| formula | symmetry | case | experiment | functional | remark | result |
|---|---|---|---|---|---|---|
| Ba$_{3}$ScZr$_{2}$O$_{9}$ | P$\bar{3}$m1, No. 164 | $\mathrm{Sr_{Ba}}$ defect (site 2 of 2), 1 out of 6 | - | DFT (PBEsol) | - | near-Fermi-level density of states (DOS, window half-width ≈ 0.4 eV) 0.662 states/eV per atom |
| Sn$_{4}$Si$_{4}$C$_{3}$Ge$_{5}$ | P1, No. 1 | - | - | HSE12s | - | near-Fermi-level density of states (DOS, window half-width ≈ 0.4 eV) 0.060 states/eV per atom |
| Y2TeS | P63/mmc | Se substituting for S, 1 in 8 | - | WC | - | near-Fermi-level density of states (DOS, window half-width ≈ 0.4 eV) 0.341 states/eV per atom |
| PdNiZn$_{5}$ | P4/mmm, No. 123 | - | - | AM05 | - | near-Fermi-level density of states (DOS, window half-width ≈ 0.4 eV) 0.358 states/eV per atom |
| Cr$_{23}$C$_{6}$ | Fm$\bar{3}$m, No. 225 | $\mathrm{Pb_{Cr}}$ defect (4-fold site), 1 out of 23 | - | HSE12s | doubtful: the cell isn't fully relaxed | near-Fermi-level density of states (DOS, window half-width ≈ 0.4 eV) 0.561 states/eV per atom |
| MnNi$_{6}$In | P4/mmm, No. 123 | - | - | DFT (r2SCAN) | - | near-Fermi-level density of states (DOS, window half-width ≈ 0.4 eV) 0.687 states/eV per atom; DOS spin polarization near E$_{F}$ -39.72 %; largest on-site spin moment 3.613 μB |
| TaNbWMo | Cmm2, No. 35 | - | - | DFT (PBEsol) | doubtful | near-Fermi-level density of states (DOS, window half-width ≈ 0.4 eV) 0.685 states/eV per atom |
| Ba2Nb5O9 | P4/mmm | Gd substituting for Ba, 1 in 4 | - | hybrid DFT (HSE06) | - | near-Fermi-level density of states (DOS, window half-width ≈ 0.4 eV) 0.130 states/eV per atom; DOS spin polarization near E$_{F}$ 7.51 %; total spin moment m$_{s}$ of the cell 7.445 μB; largest on-site spin moment 6.954 μB |
| SrCaMg$_{2}$Co$_{2}$Ga$_{4}$ | P4/mmm, No. 123 | - | - | hybrid DFT (HSE06) | - | near-Fermi-level density of states (DOS, window half-width ≈ 0.4 eV) 0.230 states/eV per atom; DOS spin polarization near E$_{F}$ 48.43 %; largest on-site spin moment 1.233 μB |
| HfRh$_{4}$NiZn$_{2}$ | P4/mmm, No. 123 | $\mathrm{Zn_{Rh}}^{0}$ defect, 32-atom simulation cell | - | DFT (PBEsol) | - | near-Fermi-level density of states (DOS, window half-width ≈ 0.4 eV) 0.738 states/eV per atom; DOS spin polarization near E$_{F}$ -25.58 %; total spin moment m$_{s}$ of the cell 5.125 μB; largest on-site spin moment 0.730 μB |
| Ti$_{3}$NbGe$_{8}$ | C222, No. 21 | - | - | optB88-vdW | - | near-Fermi-level density of states (DOS, window half-width ≈ 0.4 eV) 0.342 states/eV per atom |
| TaW$_{2}$MoP$_{4}$ | P3m1, No. 156 | $\mathrm{Bi_{W}}$ defect (site 1 of 2), 1 out of 8 | - | r²SCAN+SOC | - | near-Fermi-level density of states (DOS, window half-width ≈ 0.4 eV) 0.383 states/eV per atom |
| Zr10Ga2CdIn3 | Fmm2 | - | - | DFT (PBEsol) | - | near-Fermi-level density of states (DOS, window half-width ≈ 0.4 eV) 1.110 states/eV per atom; alloy formation enthalpy from the I4/mcm parent compounds Zr$_{5}$GaCd$_{2}$ and Zr$_{5}$GaIn$_{2}$ -0.281 meV per atom |
| MnRh6Pt | Pmmm | - | - | DFT (PBEsol) | - | near-Fermi-level density of states (DOS, window half-width ≈ 0.4 eV) 1.317 states/eV per atom; largest on-site spin moment 2.722 μB |
| PbSnTe$_{2}$ | Pmma, No. 51 | $\mathrm{Sn_{Pb}}^{0}$ defect, 32-atom simulation cell | - | AM05 | - | near-Fermi-level density of states (DOS, window half-width ≈ 0.4 eV) 0.174 states/eV per atom |
| NbWS3Se | - | neutral Se-on-S antisite (site 2 of 3) in a sheet, 36-atom cell | - | HISS | doubtful: the cells may be in different spin or electronic states, so their differences needn't come from the stated change | near-Fermi-level density of states (DOS, window half-width ≈ 0.4 eV) 0.231 states/eV per atom |
| Hf$_{2}$W$_{2}$C$_{3}$Si | P6$_{3}$/mmc, No. 194 | $\mathrm{P_{C}}$ defect (next to 6 W), 16.7% P doping | - | mBEEF | - | near-Fermi-level density of states (DOS, window half-width ≈ 0.4 eV) 0.364 states/eV per atom |
| Fe4CoNi3B4 | Amm2 | - | - | DFT (r2SCAN) | - | near-Fermi-level density of states (DOS, window half-width ≈ 0.4 eV) 0.591 states/eV per atom; DOS spin polarization near E$_{F}$ -48.78 %; largest on-site spin moment 2.425 μB |
| corundum-type V2O3 | R-3c | - | ordered moment = 1.2 μB (for V) | AM05 | - | near-Fermi-level density of states (DOS, window half-width ≈ 0.4 eV) 0.826 states/eV per atom; DOS spin polarization near E$_{F}$ 48.46 %; largest on-site spin moment 1.163 μB |
| Ti$_{4}$In$_{9}$Hg | Pm, No. 6 | near configuration | - | DFT (r2SCAN) | doubtful: the average over energy may be far from the value at the Fermi level itself, and can even change the other way | near-Fermi-level density of states (DOS, window half-width ≈ 0.4 eV) 0.671 states/eV per atom |
| Sn$_{2}$GeSi | P6$_{3}$mc, No. 186 | $\mathrm{In_{Sn}}$ defect (next to 1 Ge and 3 Sn), 1 out of 16 | - | r²SCAN+SOC | doubtful | near-Fermi-level density of states (DOS, window half-width ≈ 0.4 eV) 0.169 states/eV per atom |
| CaMg$_{2}$InO | P4/mmm, No. 123 | - | - | DFT (r2SCAN) | - | near-Fermi-level density of states (DOS, window half-width ≈ 0.4 eV) 0.279 states/eV per atom |
| Mg$_{4}$GaSn$_{3}$ | P4/mmm, No. 123 | - | - | DFT (PBEsol) | doubtful | near-Fermi-level density of states (DOS, window half-width ≈ 0.4 eV) 0.439 states/eV per atom |
| RuPtCuAl | Pmmm, No. 47 | - | - | BEEF-vdW | - | near-Fermi-level density of states (DOS, window half-width ≈ 0.4 eV) 0.777 states/eV per atom |
| BaNb$_{7}$O$_{9}$ | P4/mmm, No. 123 | $\mathrm{C_{O}}$ defect (site 3 of 4), 11.1% C doping | - | hybrid DFT (HSE06) | - | near-Fermi-level density of states (DOS, window half-width ≈ 0.4 eV) 0.213 states/eV per atom |
| HfIn$_{2}$ | P4/mmm, No. 123 | $\mathrm{Sn_{In}}$ defect, 1 out of 16 | - | rMS-RPBEl | - | near-Fermi-level density of states (DOS, window half-width ≈ 0.4 eV) 0.667 states/eV per atom |
| Hf$_{3}$Zr$_{2}$C$_{3}$N$_{2}$ | Cm, No. 8 | $\mathrm{S_{C}}$ defect (site 1 of 3), 1 out of 9 | - | DFT (r2SCAN) | - | near-Fermi-level density of states (DOS, window half-width ≈ 0.4 eV) 0.197 states/eV per atom |
| W3VS4Se4 | Cm | neutral S-on-Se antisite (site 4 of 4), 24-atom cell | - | r²SCAN+D3(BJ) | - | near-Fermi-level density of states (DOS, window half-width ≈ 0.4 eV) 0.279 states/eV per atom |
| Hf$_{4}$Ru$_{7}$Ge$_{6}$ | Im$\bar{3}$m, No. 229 | $\mathrm{Ru_{Hf}}^{0}$ defect, 34-atom simulation cell | - | r²SCAN+SOC | - | near-Fermi-level density of states (DOS, window half-width ≈ 0.4 eV) 0.612 states/eV per atom |
| Sr$_{7}$Bi$_{3}$O$_{2}$ | I4/mmm, No. 139 | $\mathrm{Ba_{Sr}}$ defect (site 3 of 3), 1 out of 14 | - | DFT (PBEsol) | - | near-Fermi-level density of states (DOS, window half-width ≈ 0.4 eV) 0.433 states/eV per atom |
| Ta$_{3}$V$_{4}$Sn | P4/mmm, No. 123 | - | - | r²SCAN+D3(BJ)+SOC | - | near-Fermi-level density of states (DOS, window half-width ≈ 0.4 eV) 1.065 states/eV per atom |
| Sc2Ir3Sn2 | R3m | neutral Sn-on-Ir antisite (site 2 of 3), 28-atom cell | - | SOGGA | - | near-Fermi-level density of states (DOS, window half-width ≈ 0.4 eV) 0.310 states/eV per atom |